With r2SCAN ΔSCF, we obtain for an O atom (neighbours Ga at 1.80 Å (which has 4 O), Ga at 1.91 Å (5 O), Ga at 1.96 Å (4 O); 2.47 Å from the defect) at an O vacancy holding two H (charge 0; as two H on metals; the missing O was bonded to 2 Ga and 1 Zn; nearest metals Ga at 1.7 Å, Zn at 1.8 Å, Ga at 2.1 Å, Ga at 3.0 Å and Ga at 3.3 Å) in amorphous Ga-Zn oxide (Ga:Zn = 2:1) (remark: not checked against measurements; a learned potential made the glass) an oxygen 1s core-level binding energy minus its mean value in the film without defects of -0.17 eV.
Calculations on the La_Zr-Ti_Hf associate in ordered Hf0.5Zr0.5O2 in Pc (polar orthorhombic phase, Hf and Zr in alternate (001) planes, charge 0, spin 1/2, about C1 symmetry, nucleus: Zr with 7 O at 2.03 to 2.29 Å, 2.17 Å from the atom with the most spin) with r2SCAN on HSE06 geometries (remark: a lower, rearranged state exists) yield a quadrupolar coupling constant of ⁹¹Zr of 34.6 MHz and a Voronoi spin population of the atom of -0.014 electrons.
With HSE06-D3//r2SCAN+rVV10, we obtain for CF2 on OH/H-terminated AlN(10-10), one OH per top Al and one H per top N (coverage 1.08 per nm², intact) (remark: not checked against measurements; the surface is metastable, as it has a lower form; at best metastable, as a reacted form is lower in r2SCAN+rVV10) an E_slab+ads − E_slab − E_ads,free of -0.45 eV.
With r2SCAN meta-GGA, we obtain for RhSi in P213 (B20 structure, in shear on (001) along [100], other stresses relaxed) a τ_true(γ = 17.5%) of 12.7 GPa, a τ_true(γ = 18.4%) of 12.5 GPa, a τ_true(γ = 19.2%) of 12.0 GPa and a τ_true(γ = 21%) of 4.63 GPa.
With rev-vdW-DF2, we obtain for Mo(HI)(NH)I* dissociation to Mo(NH)I* + HI* on β-Mo2N(001) (Mo/N termination) (remark: this method missed its lab check; the program warned about an electronic state) an activation energy (Ea) relative to the adsorbed reactant state of 0.05 eV.
Calculations on one triplet O2 molecule in BSG (Si30B8O72, B:Si = 4:15) (at one cell's bottleneck, in a ring of 6 Si, 2 B and 8 O atoms, centred 2.21 Å from the nearest atom of the undisturbed glass, closest contact O to O 2.47 Å) with r2SCAN on r2SCAN+rVV10 geometries (remark: not checked against measurements; the glass is a bond-switching model; the search can miss sites where the gas takes an electron or reacts) yield an Ea for permeation (highest transition state on the easiest route through the glass vs. the free gas) of 0.73 eV and an ETS − E_min for diffusion (TS: highest point of the easiest path through the glass, min: lowest-energy site) of 0.84 eV.
Calculations on an O₂Si-back-bonded Si dangling bond near the SiO2/Si(111) interface (1.4 Å into the amorphous SiO2 from interface 1, total charge 0, reaction: Si-H + HF → Si-F + H2) with RPBE + transition-state theory with a kT/h prefactor (remark: one path at one site in one model; the products have a lower arrangement; not checked against measurements) yield a log10 kr (s⁻¹, ZPE-corrected, T = 125 °C) of -9.3 and a log10 kr (s⁻¹, ZPE-corrected, T = 400 °C) of 0.0.
Calculations on the gas-phase oxidative addition Ir(C2H4)(acac) + CH3OH -> IrH(C2H4)(CH3O)(acac) (acac = acetylacetonate) (acac: acetylacetonate) with PW6B95-D3(BJ)//ωB97X-D3(BJ) (remark: the same calculation in ωB97M-V missed its lab check on activation energies) yield an activation enthalpy at 298 K relative to the separated reactants on the singlet surface of -48.1 kJ mol⁻¹.
Calculations on Re on Si's site in alpha-quartz SiO2 in P3221 (charge +1, spin 1, about C2 symmetry, nucleus: Re with 4 O at 1.82 to 1.83 Å, part of the defect and with the most spin) with PBEsol on HSE06 geometries (remark: transition-metal guests' couplings missed their lab check; the orbital term is left out, and may be large) yield an anisotropic ¹⁸⁷Re hyperfine constant b (A∥ = a + 2b) of -31.8 MHz.
Calculations on the C_O defect in α-aluminum(III) oxide in R-3c (net spin 1 μB at charge +3 and 0 μB at charge +2) with r2SCAN meta-GGA (remark: it has rearranged away from the named sites; such energies were too low in their lab check) yield a vertical transition energy for radiative electron capture, initial charge state +3 of 3.90 eV and a vertical valence-band-to-defect transition energy, initial charge +3 of 3.26 eV.
With rev-vdW-DF2, we obtain for the band of the scissor of NH2 bonded to Hf and Si (mixed with the scissor of NH2 bonded to Hf; 4 modes per cell) at the reacting site before the step N-HfCl2(NH2)* + NH3 → N-HfCl(NH2)2* + HCl (earlier: HfCl4 binds at N-H and loses Cl as HCl, then NH3 replaces the grafted group's Cl with NH2, releasing HCl) on β-Si3N4(0001) (NH2: 6.0 nm⁻², NH: 6.0 nm⁻²) (1.5 nm² cell) (remark: not checked against measurements) an IR intensity per cell from the dynamic dipole normal to the surface of 30 km/mol.
With HSE06 hybrid DFT, we obtain for a pair made of a substitutional germanium impurity at the silicon site and a substitutional vanadium impurity at the silicon site in 4H-carborundum (4H polytype, charge 0, spin 1/2, on the hexagonal site of Si and the quasi-cubic site of Si, about Cs symmetry, nucleus: Si with 4 C at 1.86 to 1.89 Å, 3.13 Å from the atom with the most spin, mean of 2 alike) (remark: the isotropic part lacks core polarization) a smallest-magnitude principal value of the ²⁹Si hyperfine tensor of -21.4 MHz, a median-magnitude eigenvalue of A(²⁹Si) of -21.8 MHz and a ²⁹Si HF tensor principal value Aii (largest in magnitude) of -26.4 MHz.
Calculations on W substituting for Si at the coincidence interface of C54 TiSi2(001) with Ru(0001) (one solute atom per 0.79 nm², matched at 1:3 surface cells, rotated by 29.9°, Ru strained by 2% and 1.4%, with a the shortest axis and c the longest) with r2SCAN meta-GGA (remark: not checked against measurements; an idealized interface, with no sites tried inside the Ru; the conductor would break within itself first) yield a free-surface segregation energy (substitutional, bulk TiSi2 reference, solute on the TiSi2 fracture face, negative = binding) of -1.49 eV.
With rev-vdW-DF2, we obtain for an ordered monolayer of the phosphonic acid C8H19O3P (R-PO(OH)2 → RPO3* + H2, R = octyl) on bare Ta(110) (5.21 molecules per nm², 2 per cell) (remark: this kind of calculation missed its lab check; such tilts were far too large) an average tilt of the tails away from the perpendicular to the surface of 26.5 deg.
With PBEsol on r2SCAN geometries, we obtain for vacancy-mediated migration of germanium in tungsten monocarbide (WC) in P-6m2 (on W's site, paired with a vacancy of W) (remark: not checked against measurements) a binding energy of the solute–vacancy pair (positive values mean binding) of 0.64 eV.
With r2SCAN+rVV10, we obtain for a 5-atom W cluster on bare IrO2(110) (lowest form found, unreacted with the surface) (remark: this method missed its lab check; rests on an intact structure that is metastable against reacting with the surface; the thin slab distorts) an energy per atom relative to the bulk metal of 1.11 eV, a cluster binding energy per atom with respect to atoms in vacuum (> 0 if bound) of 7.24 eV and a splitting energy into 3-atom + 2-atom adsorbed clusters of 0.15 eV.